DFT results

formula	space group	functional	formation enthalpy [eV per atom]
titanium palladium nitride (Ti₄Pd₂N)	Fd3̄m, #227	r2SCAN	-0.9
PrDyO₄H₂	Pm, #6	r2SCAN	-2.8
cesium barium copper fluoride (Cs₂BaCu₃F₁₂)	C2/m, #12	r2SCAN	-2.5
intermetallic CaMgAgZn	F4̄3m, #216	r2SCAN	-0.2